Crystal; Symmetry; Case; Method; Remark; Result
H_i near the Al2O3/InP(001) interface with In termination; -; 0.5 Å into the amorphous Al2O3 from interface 2, the lower cation-terminated (001) face of InP against Al2O3, bonded to 1 O at charge +1, Fermi level at the VBM of InP, against H2 molecules; r²SCAN; "one site in one model; includes a wider rearrangement of the stack; not checked against measurements"; formation energy for a defect charge of +1 -1.55 eV
monoclinic HfO2; P21/c; Nb on Hf's site next to Y on Hf's site, in its lowest form at each charge; HSEsol; "the supercell may bias an open shell's anisotropy; not checked against measurements"; "dΔE_f/dε for (001) in-plane biaxial strain (positive in tension), q = +1, ε_F = 0 at the VBM -53 meV/%; formation energy change per unit tensile strain under [100] uniaxial stress, q = +1, E_F at the valence band maximum 2 meV/%"